Calculated properties

compound & system & method & result \\
\hline
second intermediate in the aqueous cleavage of the Si-O bond of Si(OH)3-OH by water (helped by NH3) & 3 further explicit waters, etchant at 1 mol/L, associative path; at this point: adduct & ωB97M-V/SMD//B3LYP-D4 & Si-O Wiberg bond order (bond to the leaving group) 0.55; intrinsic atomic orbital charge on the central Si 1.86 e; intrinsic atomic orbital charge on the leaving O -0.91 e \\
fourth transition state in the aqueous cleavage of the Si-O bond of Si(NH2)3-OSiH3 (a cluster model of silicon oxynitride) by F⁻ with NH4⁺ & 3 further explicit waters, etchant at 1 mol/L, its parts already together, associative path; at this point: Si-O breaks & ωB97M-V/SMD//B3LYP-D4 & Si-O Wiberg bond order (bond to the leaving group) 0.09; intrinsic atomic orbital charge on the central Si 1.84 e; intrinsic atomic orbital charge on the leaving O -1.05 e \\
second transition state of HF-aided water attack on the SiO$_2$ model cluster Si(OH)$_2$F-OSi(OH)$_3$ in aqueous solution (Si–O cleavage pathway) & 3 further explicit waters, etchant at 1 mol/L, associative path; at this point: H transfer & ωB97M-V/SMD//B3LYP-D4 & Si-O Wiberg bond order (bond to the leaving group) 0.42; intrinsic atomic orbital charge on the central Si 1.92 e; intrinsic atomic orbital charge on the leaving O -0.93 e \\
intermediate in the aqueous cleavage of the Si-O bond of Si(OH)-O at a bridgehead of the cage Si(OSiH2O)3SiH (a cluster model of SiO2) by water (helped by H3PO4) & 3 further explicit waters, etchant at 1 mol/L, associative path; at this point: adduct & ωB97M-V/SMD//B3LYP-D4 & Si-O Wiberg bond order (bond to the leaving group) 0.49; intrinsic atomic orbital charge on the central Si 1.86 e; intrinsic atomic orbital charge on the leaving O -0.98 e \\
the first transition state in the aqueous cleavage of the Si-O bond of Si(OH)3-OSiH3 (a cluster model of SiO2) by H3PO4 & 1 further explicit water, etchant at 1 mol/L, associative path; at this point: Si-O forms & ωB97M-V/SMD//B3LYP-D4 & Si-O Wiberg bond order (bond to the leaving group) 0.64; intrinsic atomic orbital charge on the central Si 1.90 e; intrinsic atomic orbital charge on the leaving O -1.04 e; Si-O Wiberg bond order (forming bond) 0.27 \\
the second transition state in the aqueous cleavage of the Si-O bond of Si(OSiH3)3-OH (a cluster model of SiO2) by water (helped by H2SO4) & 3 further explicit waters, etchant at 1 mol/L, its parts already together, associative path; at this point: Si-O breaks and H transfer & ωB97M-V/SMD//B3LYP-D4 & Si-O Wiberg bond order (bond to the leaving group) 0.22; intrinsic atomic orbital charge on the central Si 1.91 e; intrinsic atomic orbital charge on the leaving O -0.73 e \\
the first intermediate in the aqueous cleavage of the Si-O bond of Si(OH)2F-OH by H2F3⁻ & 3 further explicit waters, etchant at 1 mol/L, associative path; at this point: adduct & ωB97M-V/SMD//B3LYP-D4 & Si-O Wiberg bond order (bond to the leaving group) 0.65; intrinsic atomic orbital charge on the central Si 1.96 e; intrinsic atomic orbital charge on the leaving O -0.88 e \\
TS2 for H$_3$O⁺-promoted hydrolytic cleavage of the Si–O bond of SiF$_3$–OSiH$_3$, a cluster model of SiO$_2$, in water & 6 further explicit waters, etchant at 1 mol/L, associative path; at this point: H transfer & ωB97M-V/SMD//B3LYP-D4 & Si-O Wiberg bond order (bond to the leaving group) 0.72; intrinsic atomic orbital charge on the central Si 2.01 e; intrinsic atomic orbital charge on the leaving O -1.02 e \\
initial intermediate of aqueous acid hydrolysis with H$_3$O⁺ of the Si-O bond in Si(OSiH$_3$)$_2$F-OSiH$_3$, a cluster model for SiO$_2$ & 3 further explicit waters, etchant at 1 mol/L, associative path; at this point: adduct & ωB97M-V/SMD//B3LYP-D4 & Si-O Wiberg bond order (bond to the leaving group) 0.72; intrinsic atomic orbital charge on the central Si 1.92 e; intrinsic atomic orbital charge on the leaving O -1.01 e \\
SiO$_2$ model cluster SiF$_3$-OSi(OH)$_3$ at the second intermediate of its silicon–oxygen bond cleavage by H$_3$PO$_4$ in aqueous medium & 6 further explicit waters, etchant at 1 mol/L, associative path; at this point: adduct & ωB97M-V/SMD//B3LYP-D4 & Si-O Wiberg bond order (bond to the leaving group) 0.60; intrinsic atomic orbital charge on the central Si 1.94 e; intrinsic atomic orbital charge on the leaving O -1.02 e \\
first intermediate in the cleavage of the Si–O bond of the SiO$_2$ cluster model Si(OH)$_2$F-OSiH$_3$ by HF in aqueous solution & 1 further explicit water, etchant at 1 mol/L, associative path; at this point: adduct & ωB97M-V/SMD//B3LYP-D4 & Si-O Wiberg bond order (bond to the leaving group) 0.70; intrinsic atomic orbital charge on the central Si 1.99 e; intrinsic atomic orbital charge on the leaving O -1.03 e \\
the second transition state in the aqueous cleavage of the Si-O bond of SiF3-OSi(OH)3 (a cluster model of SiO2) by HF & 2 further explicit waters, etchant at 1 mol/L, associative path; at this point: Si-O forms and H transfer & ωB97M-V/SMD//B3LYP-D4 & Si-O Wiberg bond order (bond to the leaving group) 0.58; intrinsic atomic orbital charge on the central Si 2.05 e; intrinsic atomic orbital charge on the leaving O -0.96 e; Si-O Wiberg bond order (forming bond) 0.05 \\
second transition state in the aqueous cleavage of the Si-O bond of Si(OH)2-O in the ring Si(OH)2O(SiH2O)3 (a cluster model of SiO2) by OH⁻ with N(CH3)4⁺ & 3 further explicit waters, etchant at 1 mol/L, its parts already together, associative path; at this point: Si-O breaks & ωB97M-V/SMD//B3LYP-D4 & Si-O Wiberg bond order (bond to the leaving group) 0.22; intrinsic atomic orbital charge on the central Si 1.89 e; intrinsic atomic orbital charge on the leaving O -1.04 e \\
intermediate of HF$_2$⁻-mediated Si-O bond cleavage in Si(CH$_3$)(OH)$_2$-OSiH$_3$, a cluster model of low-k organosilicate glass, in aqueous solution & 6 further explicit waters, etchant at 1 mol/L, associative path; at this point: adduct & ωB97M-V/SMD//B3LYP-D4 & Si-O Wiberg bond order (bond to the leaving group) 0.55; intrinsic atomic orbital charge on the central Si 1.80 e; intrinsic atomic orbital charge on the leaving O -1.04 e; Si-F Wiberg bond order (new bond) 0.40 \\